Calculations on a neutral B vacancy (site 1 of 2) in CrFeB4 (space group P-6m2) (24-atom cell) with GGA-PBE (remark: doubtful) yield a total spin magnetic moment of the cell of 2.373 μB. Calculations on a Ti substitutional on Sc (4-fold site) in monoclinic ScAlO3 (scandium aluminum oxide) (space group Cm) (25% Ti doping) with GGA-PBEsol yield a total spin magnetic moment of the cell of 1 μB and a max. atomic spin moment ms of 0.559 μB. Calculations on a neutral P vacancy in Al2NP (space group P3m1) (36-atom cell) with GGA-PBEsol yield a total spin magnetic moment of the cell of 0.925 μB and a max. atomic spin moment ms of 0.094 μB. With DFT-LDA, we obtain for a neutral Mg-on-Si antisite in trigonal MgAl2SiO6 (space group P-3m1) (40-atom supercell) (remark: doubtful: the moment doesn't fit the electron count, so bands are partly filled on this k-mesh) a total spin magnetic moment of the cell of 1.351 μB and a max. atomic spin moment ms of 0.173 μB. With GGA-PBEsol, we obtain for a neutral Br vacancy defect in tetragonal ordered CsCl0.5Br0.5 (space group P4/mmm) ((001)-oriented, in-plane biaxial strain of +1.2%, supercell size 32 atoms) a total spin magnetic moment of the cell of 1 μB and a max. atomic spin moment ms of 0.016 μB. Calculations on a P substitutional on O in rhombohedral ordered Sr0.5Ca0.5O (space group R-3m) (on 1 of 14 sublattice sites) with DFT-LDA yield a total spin magnetic moment of the cell of 0.997 μB and a max. atomic spin moment ms of 0.299 μB. Calculations on a neutral native As interstitial in trigonal GaAlPAs (space group P3m1) (36-atom supercell) with r2SCAN meta-GGA yield a total spin magnetic moment of the cell of 1 μB and a max. atomic spin moment ms of 0.221 μB. With r2SCAN meta-GGA, we obtain for a neutral N vacancy (site 1 of 4) in SiGe3N4O2 (space group P1) (30-atom cell) (remark: doubtful) a total spin magnetic moment of the cell of 1 μB. With r2SCAN meta-GGA, we obtain for a neutral Mo vacancy defect (next to 6 Se) in a sheet of ordered MoSe1.75S0.25 (36-atom supercell) (remark: doubtful) a total spin magnetic moment of the cell of 4 μB. Calculations on Cu substituting for Zn in Mg2ZnO3 (space group P-3m1) (1 in 6) with r2SCAN meta-GGA yield a total spin magnetic moment of the cell of 1 μB and a max. atomic spin moment ms of 0.676 μB. Calculations on Ti substituting for V in K2MnV2O7 (space group P-421m) (1 in 4) with DFT-LDA yield a total spin magnetic moment of the cell of 9 μB and a max. atomic spin moment ms of 4.383 μB. With DFT-LDA, we obtain for a C substitutional on N in a sheet of BN (25% C doping) (remark: doubtful: the moment doesn't fit the electron count, so bands are partly filled on this k-mesh) a total spin magnetic moment of the cell of 0.851 μB and a max. atomic spin moment ms of 0.147 μB. With HSE06 hybrid DFT, we obtain for a neutral native Al interstitial in trigonal InGaAlP3 (indium gallium aluminum phosphide) (space group P3m1) (24-atom supercell) (remark: doubtful) a total spin magnetic moment of the cell of 0.500 μB and a max. atomic spin moment ms of 0.023 μB. With GGA-PBEsol, we obtain for a Ru substitutional on Al (site 5 of 6) in orthorhombic Al6P2AsSb3 (space group Pmm2) (on 1 of 24 sublattice sites) (remark: doubtful) a total spin magnetic moment of the cell of 0.995 μB. With DFT-LDA, we obtain for a neutral H interstitial in α-AlF3 (space group R-3c) (32-atom cell) a total spin magnetic moment of the cell of 1 μB and a max. atomic spin moment ms of 0.251 μB. Calculations on Co substituting for Fe in huntite-type YFe3B4O12 (space group R32) (1 in 6) with GGA-PBE (remark: not the ground state) yield a total spin magnetic moment of the cell of 25 μB and a max. atomic spin moment ms of 4.068 μB. With GGA-PBEsol, we obtain for a neutral Ge vacancy defect in rhombohedral MgGeO3 (space group R32) (40-atom supercell) a total spin magnetic moment of the cell of 4.001 μB and a max. atomic spin moment ms of 0.466 μB. Calculations on a Ga substitutional on Si in 2H-SiC (on 1 of 18 sublattice sites) with r2SCAN+D3(BJ) (remark: doubtful) yield a total spin magnetic moment of the cell of 0.333 μB and a max. atomic spin moment ms of 0.031 μB. Calculations on a neutral Ti-on-Mn antisite in rhombohedral MgMnTi2O6 (magnesium manganese titanium oxide) (space group R3) (40-atom supercell) with DFT-LDA yield a total spin magnetic moment of the cell of 17 μB and a max. atomic spin moment ms of 4.583 μB. With HSE06 hybrid DFT, we obtain for a Pb substitutional on Sb (site 1 of 2) in a sheet of ScBiSb2Te6 (on 1 of 4 sublattice sites) (remark: doubtful) a total spin magnetic moment of the cell of 0.499 μB and a max. atomic spin moment ms of 0.048 μB. Calculations on a neutral Ti vacancy defect in rhombohedral TiSiC2 (space group R3m) (28-atom supercell) with GGA-PBEsol (remark: doubtful) yield a total spin magnetic moment of the cell of 2 μB. Calculations on a Si substitutional on As in thortveitite-type Mg2As2O7 (space group C2/m) (on 1 of 6 sublattice sites) with GGA-PBE yield a total spin magnetic moment of the cell of 1 μB and a max. atomic spin moment ms of 0.320 μB. With r2SCAN0, we obtain for a Bi substitutional on Sn in trigonal TiSnS3Se (space group P3m1) (on 1 of 4 sublattice sites) (remark: doubtful) a total spin magnetic moment of the cell of 0.500 μB and a max. atomic spin moment ms of 0.051 μB. With RPBE, we obtain for a neutral Si-on-Os antisite in FeSi-type OsSi (space group P2_13) (32-atom supercell) (remark: doubtful: the moment doesn't fit the electron count, so bands are partly filled on this k-mesh) a total spin magnetic moment of the cell of 1.034 μB and a max. atomic spin moment ms of 0.234 μB.